{"formula": "Ru-Rh-Ni-Al compound RuRh2NiAl4", "sg": "P4mm", "xc": "r2SCAN+rVV10", "near-Fermi-level density of states (DOS, window half-width ≈ 0.2 eV) [states/eV per atom]": 0.245}
{"formula": "MgY2Sc", "sg": "P4/mmm", "case": "(110) surface, 12.4 Å film", "xc": "r2SCAN", "near-Fermi-level density of states (DOS, window half-width ≈ 0.2 eV) [states/eV per atom]": 1.545}
{"formula": "Al5 As4 Ga3 P4", "sg": "Cm", "xc": "r2SCAN", "atomic volume [Å³ per atom]": 22.1}
{"formula": "PtBiSe (platinum bismuth selenide)", "sg": "P2_13", "case": "Bi-site W, site fraction 1/8", "xc": "r2SCAN", "cell parameter a [Å]": 6.495, "average distance from the dopant site to its 4 nearest neighbors [Å]": 2.456, "change in average atomic volume [%]": -0.458}
{"formula": "NaLi3S4", "sg": "C222", "xc": "PBEsol", "heat of formation [eV per atom]": -0.87}
{"formula": "B2 C1 Lu1", "sg": "Pbam", "case": "neutral Lu vacancy defect, 32-atom supercell", "xc": "WC", "near-Fermi-level density of states (DOS, window half-width ≈ 0.4 eV) [states/eV per atom]": 0.182}
{"formula": "CaPtGe (calcium platinum germanide)", "sg": "Imm2", "xc": "PBEsol", "remark": "without LO-TO splitting", "highest-frequency Γ mode without LO–TO splitting [cm-1]": 234}
{"formula": "ZnCdSn2Sb4 (zinc cadmium tin antimonide)", "sg": "I-4", "xc": "GAM", "computed energy band gap [eV]": 0.00}
{"formula": "Au-Cu-Ag-In compound AuCu4Ag2In2", "sg": "C2/m", "xc": "r2SCAN+SOC", "heat of formation [eV per atom]": 0.00}
{"formula": "Ti4Nb3MoFe4", "sg": "P2/m", "xc": "r2SCAN", "near-Fermi-level density of states (DOS, window half-width ≈ 0.4 eV) [states/eV per atom]": 0.875}
{"formula": "Ca2IrInN (calcium iridium indium nitride)", "sg": "P4/mmm", "case": "In-site Ge, site fraction 1/6", "xc": "HSE06", "near-Fermi-level density of states (DOS, window half-width ≈ 0.4 eV) [states/eV per atom]": 0.402}
{"formula": "NiBi2O6", "sg": "P42/mnm", "xc": "PBEsol+DMFT", "largest persistent d-electron local moment in the paramagnet [μ_B]": 1.775, "max. instantaneous d moment [μ_B]": 1.848}
{"formula": "ScPd14Au", "sg": "P4/mmm", "case": "neutral Pd vacancy (site 2 of 5), 32-atom cell, from the pure elements", "xc": "SevenNet-0 (machine-learned potential)", "defect formation energy [eV]": 0.85}
{"formula": "CdSn4Te5 (cadmium tin telluride)", "sg": "I4", "case": "(100) face, 9.8 Å thick film", "xc": "HSE06", "computed energy band gap [eV]": 0.42}
{"formula": "Mg5CuO6 (magnesium copper oxide)", "sg": "C2/m", "case": "Cu-site Ag, site fraction 1/4", "xc": "PBEsol+SOC", "remark": "doubtful: the run may have ended in a false, metastable or unconverged electronic or spin state", "maximum local spin moment [μ_B]": 0.562, "largest absolute orbital contribution to an atom's magnetic moment [μ_B]": 0.039}
{"formula": "Ge3 Mo1 Si3 W2", "sg": "Fmm2", "case": "Si-site Zn (next to 1 Ge, 4 Mo, 4 Si and 1 W), site fraction 1/12", "xc": "HSE06", "substitution energy E_sub [eV]": 1.34}
{"formula": "Ir1 S1 Sb1", "sg": "Pca2_1", "case": "(100) face, 12.1 Å thick film", "xc": "r2SCAN", "computed minimum direct band gap [eV]": 0.511}
{"formula": "Ru-Ni-Al compound Ru4NiAl5", "sg": "P4/mmm", "xc": "HSE06", "computed energy band gap [eV]": 0.00}
{"formula": "F6 Ge1 Te2 Zn3", "sg": "C2", "xc": "HSEsol", "computed largest Eg near the Fermi energy [eV]": 2.766, "computed energy gap between occupied and unoccupied states [eV]": 2.766}
{"formula": "PdZn5", "sg": "Cmmm", "xc": "PBEsol", "atomic volume [Å³ per atom]": 13.7}
{"formula": "Pd6NiIn5", "sg": "Immm", "case": "(001) surface, 12.9 Å film", "xc": "r2SCAN", "E_vac − EF [eV]": 4.42}
{"formula": "Ta5Si3", "sg": "Fmmm", "xc": "r2SCAN", "near-Fermi-level density of states (DOS, window half-width ≈ 0.4 eV) [states/eV per atom]": 0.343}
{"formula": "LaZn2As2 (lanthanum zinc arsenide)", "case": "(10-11) film, thickness: approx. 10 Å, indexing: ordered cell, substitution: Li for outermost Zn", "xc": "PBEsol", "mean distance to the closest neighbouring atom [Å]": 2.601, "thickness between the outermost atoms [Å]": 7.903, "substituent–host NN distance in the slab [Å]": 2.504}
{"formula": "Br2 O1 Rb4", "sg": "I4/mmm", "case": "(100) face, 13.5 Å thick film", "xc": "r2SCAN", "IP [eV]": 2.17}